* alpha-cristobalite SiO2 (101) surface carrying 4.9 × 10¹⁴ single silanols/cm², band of the Si-O stretch of OH bonded to Si (mixed with the bend of OH bonded to Si; motion of the slab's own bonds; the lower in wavenumber of 2 such; 2 modes per cell) at the reacting site after the step O-Ru(C5H5)* + H2O + H2O → O-Ru(OH)* + CpH + H2O (earlier: RuCp2 binds at O-H and loses Cp as CpH), 1.6 nm² surface cell: GGA-PBEsol (remark: the product may have lower forms) average length of the stretching bonds 1.645 Å
* amorphous multicomponent oxide with In, Ga and Zn cations in a mole ratio of 10:1:1, O atom (bonded to 3 In and 1 Zn at 2.09 to 2.27 Å), defect-free, melt-quenched sample 7: LAK on r2SCAN geometries (remark: such values missed their lab check; a learned potential made the glass) oxygen-17 quadrupolar coupling C_Q -2.93 MHz
* amorphous multicomponent oxide with In, Ga and Zn cations in a mole ratio of 3:1:1, O atom (bonded to 3 In and 1 Ga at 1.86 to 2.32 Å), defect-free, melt-quenched sample 8: r2SCAN with semicore states (remark: such values missed their lab check; a learned potential made the glass) oxygen-17 quadrupolar coupling C_Q -2.97 MHz
* Si(OEt)4 adsorbed on bare Ta(110), intact molecule, surface coverage 0.81 nm^-2: vdW-DF2 (remark: at best metastable, as a reacted form is lower in r2SCAN+rVV10) shortest O-Ta bond length between adsorbate and surface 2.14 Å
* antipolar orthorhombic (Pbca) HfO2 with In on 6.25% of the cation sites and compensating vacancies on 1.56% of the O sites, clamped to the polar phase's (111) plane at +2% biaxial strain, in its own lowest orientation, one quasi-random Hf30In2O63 cell: GGA-PBEsol (remark: not checked against measurements) calculated energy gap (counting any defect levels) 3.77 eV
* gaseous PdH(hfac), name: (hexafluoroacetylacetonato)hydridopalladium: ωB97M-V//ωB97X-D3(BJ) weight of C-centered 2p orbitals in the vertical-ionization hole orbital 49 %, weight of O-centered 2p orbitals in the vertical-ionization hole orbital 40 %, weight of Pd-centered 4d orbitals in the vertical-ionization hole orbital 7 %, √⟨r²⟩ of the orbital emptied upon vertical ionization 1.8 Å
* unmodified nickel (111), ordered monolayer of the alkyne C8H6 (R-C≡CH → RCC* + ½ H2, R = phenyl): optB88-vdW on rev-vdW-DF2 geometries (remark: this kind of calculation missed its lab check) grafting density σ with minimum energy per molecule (σ = 3.21, 3.85 or 4.81) 3.85 molecules/nm²
* bare wurtzite ZnO(10-10), surface Zn atom (bonded to 3 O, and to N of the adsorbate; 0.3 Å above the adsorbate-free surface's top heavy atom) beside the adsorbed product of the step SiH3* → SiH2* + H* (earlier: SiH3(NiPr2) dissociates at its bond to NiPr2), coverage 0.75 per nm²: r2SCAN ΔSCF on r2SCAN+rVV10 geometries (remark: its lab check passed, but had no case like this; the product may have lower forms) Zn 2p3/2 chemical shift referenced to the substrate's own Zn 2p3/2 line 0.81 eV, initial-state Zn 2p3/2 chemical shift referenced to the substrate signal 0.74 eV, Zn 2p3/2 XPS shift due to final-state effects, measured from the substrate's own peak 0.07 eV
* AlOs [Pm-3m], Zr_{Al}: optB86b-vdW on r2SCAN geometries (remark: not checked against measurements) Zr impurity formation energy, referenced to bulk Zr and bulk Al -0.18 eV
* 4H-SiC, silicon-site vanadium paired with silicon-site magnesium, 4H polytype, charge -1, on the Si site with 4 C at 1.88 to 1.89 Å and the Si site with 4 C at 1.89 to 1.90 Å, atom: Mg with 4 C at 2.07 to 2.14 Å, part of the defect: r2SCAN ΔSCF (remark: such values missed their lab check, which had only other elements; the frozen core may make Mg's shifts 10 to 20% too large) Mg 2p binding energy minus that of magnesium substituting for silicon in charge state -2 0.69 eV, initial-state Mg 2p binding-energy shift with respect to the Mg_Si defect with charge -2 0.71 eV, final-state component of the Mg 2p CLS (vs. Mg_Si with q = -2) -0.02 eV
* CH2NH2* → CH2NH* + H* on the Ni/Si-terminated NiSi(010) surface (lattice parameters b < a < c): optB88-vdW//rev-vdW-DF2 (remark: not checked against measurements) ΔE_rxn (species adsorbed separately) -0.22 eV
* a-HfO2 (6.7 OH/nm²), band of the bend of OH bonded to two Hf (mixed with the antisymmetric Hf-O stretch of OH bonded to two Hf; the 5th highest in wavenumber of 5 such; one mode per cell) at the reacting site before the step O-HfCl3* + H2O → O-HfCl2(OH)* + HCl (earlier: HfCl4 binds at O-H and loses Cl as HCl), 1.2 nm² surface cell: rev-vdW-DF2 (remark: such values missed their lab check in r2SCAN+rVV10; one small patch, and a learned potential made the glass) harmonic frequency ω 587 cm⁻¹